DFT results

[PET-OMAD-S+D3(BJ) (machine-learned potential)] SnS2 [P42/mnm]: volume = 22.5 A^3/atom
[r2SCAN] Bi2Se2Te, sheet, +2% biaxial strain in its plane: E_strain = 5.998 meV atom⁻¹, avg. in-plane σ2D (tension > 0) = 1.512 N/m
[WC] Ti2CSn MAX phase [P63/mmc] (remark: without LO-TO splitting): highest-frequency Γ mode without LO–TO splitting = 626 cm^-1
[EAM (force field)] ordered W0.5Mo0.5 [Cmme], -1% (010) biaxial strain (remark: without LO-TO splitting): highest-frequency Γ mode without LO–TO splitting = 282 cm^-1
[WC] Mo3W2NbC6 [P3m1], uniaxial strain ∥ [11-20]: +4.5%: electronic density of states near the Fermi level (within about 0.4 eV) = 0.293 states/eV per atom
[LDA] SnPN3 [Amm2] (remark: without LO-TO splitting): highest-frequency Γ mode without LO–TO splitting = 1073 cm^-1
[PBE+D3(BJ)] ordered HfS0.5Se1.5 [P3m1] (remark: doubtful: the gap is so narrow that the bands may be inverted): hole conductivity effective mass (directional harmonic mean) = 0.250 mₑ
[PBE0@PBE] hexagonal GaInO3: theoretical direct gap Eg,dir = 4.094 eV [observed: GaInO3 (β-Ga2O3 type, C2/m): band gap = 3.3 eV (approximate)]
[vdW-DF-cx] Nb4Ta2AsP5 [Imm2] (remark: doubtful: it includes the strain energy of another functional's geometry): ΔEf = -0.97 eV atom⁻¹
[r2SCAN] fluorite-type CoSi2 [Fm-3m], at 2 GPa: electronic density of states near the Fermi level (within about 0.2 eV) = 0.318 states/eV per atom, Fermi-surface average of vF = 7.927 10⁵ m/s, melting temperature Tm = 1911 K [observed: CoSi2 (CaF2 type, Fm-3m) at ambient pressure: melting point = 1326 °C, or 1599 K]
[PBE+D3(BJ)] HfSSe [P3m1], -1% (0001) biaxial strain: cell length a = 3.619 Å, c lattice constant = 5.947 Å, D_calc = 7.126 g/cm^3, nearest-neighbor distance averaged over all atoms = 2.571 Å, minimum distance from Hf to its nearest neighbors = 2.527 Å, maximum first-shell Hf–neighbour separation r_max = 2.660 Å
[r2SCAN] C [Fmmm], [010]–[001] shear strain: +3%: theoretical band-gap energy = 0.00 eV [observed: unstrained C (diamond, Fd-3m): band gap = 5.48 eV (298 K)]
[GFN1-xTB (tight binding)] VTiC2 [R-3m], [1-100]–[0001] shear strain: +1.12%: E_strain = 0.445 meV atom⁻¹, σ_shear = 1.414 GPa
[RPBE] Pt4Ni4Ge3V5 [Pm]: electronic density of states near the Fermi level (within about 0.4 eV) = 0.868 states/eV per atom, spin polarization around the Fermi energy = 10.57 %, largest atomic spin magnetic moment = 1.042 Bohr magnetons
[PBEsol] rocksalt PbSe [Fm-3m] (remark: without LO-TO splitting): highest-frequency Γ mode without LO–TO splitting = 49 cm^-1 [observed: zone-centre TO phonon = 5.4 meV (far-infrared reflection)]
[PBEsol] HfSrCO [R3m], -2.4% (0001) biaxial strain: theoretical band-gap energy = 0.45 eV